Computed values

When an H atom (neighbours Zn at 1.67 Å (which has 3 O), Zn at 1.74 Å (4 O); nearest O at 2.51 and 2.56 Å) at an O vacancy with one H 2.2 Å away (charge -1; as H on metal; the missing O was bonded to 1 In and 3 Zn; the metals nearest to the vacant site are Zn at 1.6 Å, In at 1.9 Å, Zn at 2.1 Å, Zn at 2.2 Å and Zn at 3.2 Å) in amorphous oxide of In and Zn in the atomic ratio 1:3 is calculated with HSE06 on r2SCAN geometries (remark: such values missed their lab check, which had only other elements; a learned potential made the glass; the structure isn't a minimum in HSE06; it may ionize in a larger cell; metals trap two of the electrons, and in HSE06 such forms are almost never as stable as charge +1), the ²H QCC (C_Q) is 0.050 MHz and the quadrupolar asymmetry is 0.54.